LAK on r²SCAN geometries run on a-InGaZnO4 obtained at a quenching rate of 3 K ps⁻¹, O atom (bonded to 3 In and 1 Zn; 3.53 Å from the defect) at an O vacancy holding two H (charge +2; as one H on metal and a hydroxyl; the missing O was bonded to 2 In and 1 Zn; nearest metals In at 2.1 Å, Zn at 2.1 Å, In at 2.2 Å, Ga at 2.9 Å and Zn at 3.4 Å) (remark: such values missed their lab check; a learned potential made the glass) finished: quadrupole coupling C_Q of ¹⁷O = -2.56 MHz
LAK on r²SCAN geometries run on amorphous In-Ga-Zn oxide (In:Ga:Zn = 4:2:3), O atom (neighbours Zn at 1.98 Å (which has 4 O), Zn at 2.03 Å (4 O), In at 2.15 Å (5 O), In at 2.28 Å (4 O); 2.82 Å from the defect) at an O vacancy (charge 0; the missing O was bonded to 2 In and 2 Zn; nearest metals In at 2.1 Å, Zn at 2.1 Å, Zn at 2.6 Å, In at 3.2 Å and In at 3.5 Å) (remark: such values missed their lab check; a learned potential made the glass; it may ionize in a larger cell; includes a lasting rearrangement of the glass) finished: quadrupole coupling C_Q of ¹⁷O = 2.94 MHz, field-gradient asymmetry η = 0.70
HSE06 on r²SCAN geometries run on amorphous GaZnO_x (Ga/Zn = 1/5), O atom (bonded to 1 Ga and 3 Zn; 2.83 Å from the defect) at interstitial H (charge -1; as H on metal; nearest metals Zn at 1.7 Å, Zn at 1.8 Å, Zn at 2.6 Å, Zn at 3.3 Å and Zn at 3.3 Å) (remark: such values missed their lab check; a learned potential made the glass; usually not the lowest form at this charge) finished: quadrupole coupling C_Q of ¹⁷O = 3.00 MHz
r2SCAN run on amorphous InGaO_x (In/Ga = 1/1), O atom (bonded to 1 In and 2 Ga; 2.71 Å from the defect) at an O vacancy holding one H (charge +1; as H on metal; the missing O was bonded to 1 In and 2 Ga; nearest metals Ga at 1.7 Å, In at 2.2 Å, Ga at 2.8 Å, In at 3.4 Å and Ga at 3.6 Å) (remark: such values missed their lab check; a learned potential made the glass; includes a lasting rearrangement of the glass) finished: quadrupole coupling C_Q of ¹⁷O = 4.54 MHz, field-gradient asymmetry η = 0.45
r2SCAN run on amorphous In-Ga-Zn-O (In:Ga:Zn = 5:1:6), O atom (bonded to 2 In, 1 Ga and 1 Zn; 2.86 Å from the defect) at an O vacancy holding two H (charge 0; as two H on metals; the missing O was bonded to 1 In, 1 Ga and 1 Zn; nearest metals Zn at 1.9 Å, Ga at 1.9 Å, In at 2.3 Å, Zn at 3.4 Å and Zn at 3.5 Å) (remark: such values missed their lab check; a learned potential made the glass) finished: quadrupole coupling C_Q of ¹⁷O = 2.90 MHz, field-gradient asymmetry η = 0.61
r2SCAN run on amorphous InZnO_x (In/Zn = 1/5), O atom (bonded to 4 Zn; 3.91 Å from the defect) at interstitial H (charge +1; as a hydroxyl; nearest metals Zn at 2.5 Å, Zn at 2.5 Å, Zn at 2.5 Å, Zn at 2.6 Å and Zn at 2.7 Å) (remark: such values missed their lab check; a learned potential made the glass; the sign means little, as η is near 1) finished: quadrupole coupling C_Q of ¹⁷O = -1.69 MHz, field-gradient asymmetry η = 0.92
r2SCAN run on amorphous In-Ga oxide (In:Ga = 1:5), O atom (bonded to 4 Ga; 2.81 Å from the defect) at interstitial H (charge -1; as a hydroxyl; nearest metals Ga at 2.4 Å, Ga at 2.4 Å, In at 2.5 Å, In at 2.6 Å and Ga at 3.0 Å) (remark: such values missed their lab check; a learned potential made the glass; metals trap two of the electrons, and in HSE06 such forms are almost never as stable as charge +1) finished: quadrupole coupling C_Q of ¹⁷O = -3.25 MHz, field-gradient asymmetry η = 0.15
LAK on r²SCAN geometries run on amorphous In-Ga-Zn-O (In:Ga:Zn = 4:1:1), O atom (bonded to 3 In and 1 Zn; 2.78 Å from the defect) at interstitial H (charge -1; as a hydroxyl; nearest metals Ga at 2.5 Å, Zn at 2.7 Å, In at 2.7 Å, Zn at 3.1 Å and In at 3.2 Å) (remark: such values missed their lab check; a learned potential made the glass; it may ionize in a larger cell; metals trap two of the electrons, and in HSE06 such forms are almost never as stable as charge +1) finished: quadrupole coupling C_Q of ¹⁷O = 3.63 MHz
HSE06 on r²SCAN geometries run on amorphous-phase Ga2O3, O atom (bonded to 3 Ga; 3.38 Å from the defect) at an O vacancy holding one H (charge -1; as H on metal; the missing O was bonded to 4 Ga; nearest metals Ga at 1.9 Å, Ga at 2.1 Å, Ga at 2.2 Å, Ga at 2.3 Å and Ga at 3.2 Å) (remark: such values missed their lab check; a learned potential made the glass; metals trap two of the electrons, and in HSE06 such forms are almost never as stable as charge +1) finished: quadrupole coupling C_Q of ¹⁷O = 3.81 MHz
HSE06 on r²SCAN geometries run on amorphous In-Zn oxide (In:Zn = 1:3), O atom (bonded to 1 In and 3 Zn; 3.75 Å from the defect) at interstitial H (charge -1; as a hydroxyl; nearest metals Zn at 2.4 Å, In at 2.5 Å, Zn at 2.6 Å, In at 2.6 Å and Zn at 2.8 Å) (remark: such values missed their lab check; a learned potential made the glass; metals trap two of the electrons, and in HSE06 such forms are almost never as stable as charge +1; includes a lasting rearrangement of the glass) finished: quadrupole coupling C_Q of ¹⁷O = 3.71 MHz
LAK on r²SCAN geometries run on amorphous In-Ga-Zn-O (In:Ga:Zn = 2:1:1), O atom (neighbours Zn at 1.93 Å (which has 4 O), Zn at 1.95 Å (4 O), In at 2.14 Å (6 O), Ga at 2.16 Å (5 O); 3.12 Å from the defect) at an O vacancy (charge 0; the missing O was bonded to 1 Ga and 2 Zn; nearest metals Ga at 1.6 Å, Zn at 1.6 Å, Zn at 2.8 Å, Zn at 3.0 Å and Zn at 3.3 Å) (remark: such values missed their lab check; a learned potential made the glass) finished: quadrupole coupling C_Q of ¹⁷O = 1.71 MHz, field-gradient asymmetry η = 0.84
HSE06 on r²SCAN geometries run on amorphous In-Ga-Zn oxide (In:Ga:Zn = 3:1:2), O atom (bonded to 2 In and 2 Zn at 2.00 to 2.26 Å), defect-free, quenched sample 4 (remark: such values missed their lab check; a learned potential made the glass) finished: quadrupole coupling C_Q of ¹⁷O = 2.62 MHz